DFT results

With LDA, we obtain for NaH₂OCl (space group Cmcm) (remark: doubtful: it includes the strain energy of another functional's geometry) a formation energy per atom of -1.52 eV atom⁻¹.
With revPBE, we obtain for the Cu_Ni defect in CoNi₂Si₆ (space group P-3m1) (x_Cu = 25%) a density of electronic states g(E) within roughly 0.4 eV on either side of the Fermi level of 0.241 states/eV per atom.